First-principles data

Task: estimate the r2SCAN with HSE06 band edges result for the point defect F_i in barium hexafluoroplumbate(IV) in R-3 (at the chemical potential limit most favorable to the defect).
Answer: defect formation energy at mid-gap 2.08 eV